crystal; space group; case; method; remark; result; lab value
α-NaFeO2-type NaInO2; -; with the lattice vectors of CuInO2; LDA+U; -; computed band gap 1.02 eV; unstrained NaInO2 (R-3m): band gap 3.9 eV (powder)
orthorhombic CsAu2Br3; #63; -; HSE06@PBE; -; computed min. direct gap 2.377 eV; -
cubic Li3SbS4; #217; -; AM05; -; hole eff. mass (directional harmonic avg.) 0.693 m_0; -
B5NP2As2; R3m; -; PET-MAD-S 1.6 (machine-learned potential); -; formation energy per atom -0.14 eV per atom; -
tetragonal TaRuCoAl; #99; -0.75% (001) biaxial strain; GGA-PBEsol; -; "cell parameter a 3.044 angstrom; c 5.827 angstrom; volumetric mass density 11.32 g/cc; mean nearest-neighbor separation 2.577 angstrom; minimum first-shell distance around Co 2.567 angstrom; maximum distance from Co to its first-shell neighbors 3.044 angstrom"; -
rhombohedral Mg2HfSiO6; #146; +1.2% axial strain in the [0001] direction; HSE06@PBE; -; computed band gap 6.64 eV; -
rhombohedral GeAs2S2Te2; #160; -; vdW-DF-cx; -; hole eff. mass (directional harmonic avg.) 0.512 m_0; -
tetragonal W2B; #140; -3% (001) biaxial strain, out-of-plane dimension fixed; PET-OMat-S (machine-learned potential); -; "total energy per atom referenced to zero strain 54.28 meV atom⁻¹; mean in-plane stress (negative in compression) -25.22 GPa"; -
alpha-NaFeO2-type LiInSe2; R-3m; -; GGA-PBE; -; "volumetric mass density 5.246 g/cc; mean nearest-neighbor separation 2.799 angstrom; cell parameter a 3.957 angstrom; c 19.59 angstrom; shortest interatomic distance involving In 2.790 angstrom"; LiInSe2 (orthorhombic, Pna21): density 4.47 g/cm³
CaCO3; Ama2; -; SCAN; -; computed band gap 5.18 eV; -
GeBi2Sb2Se7; P3m1; -; HSE06@PBE; doubtful: the step to a band edge, which was taken from another method's bands, may not hold here; computed min. direct gap 0.288 eV; -
tetragonal SiGe5; #119; 3 GPa; GGA-PBEsol; -; volume change -3.676 %; -